Calculated properties

Q: What does harmonic transition-state theory on RPBE//rev-vdW-DF2 give for the reaction Ru(C2H4)Cp(CO)2* → RuCp(CO)2* + C2H4* on Ru(10-15) (remark: the saddle is mainly another motion than the bond's breaking)?
A: The log10(k1/s⁻¹), forward step, T = 200 °C is 13.0, the log10(k1/s⁻¹), forward step, T = 300 °C is 13.1, the log10(k1/s⁻¹), forward step, T = 400 °C is 13.1 and the log10(k_rev/s⁻¹) at 300 °C, per site at unit coverages is -0.8.

Q: What does harmonic transition-state theory on rev-vdW-DF2 give for the reaction SiI(CH3)3* → SiI(CH3)2* + CH3* on Mo(110) (remark: this method missed its lab check on barriers; the path may rise further; only an estimate, as no saddle converged; further bonds break past the saddle)?
A: The log10(k1/s⁻¹), forward step, T = 200 °C is 7.1, the log10(k1/s⁻¹), forward step, T = 300 °C is 8.2, the log10(k1/s⁻¹), forward step, T = 400 °C is 8.9 and the log10 of the reactive sticking coefficient at 300 °C is 0.0.

Q: What does harmonic transition-state theory on rev-vdW-DF2 give for RhH(PF3)3* dissociation to Rh(PF3)3* + H* at the (111) surface of rhodium (remark: this method missed its lab check on barriers)?
A: The log10(k1/s⁻¹), forward step, T = 200 °C is 12.9, the log10(k1/s⁻¹), forward step, T = 300 °C is 12.9 and the log10(k1/s⁻¹), forward step, T = 400 °C is 12.9.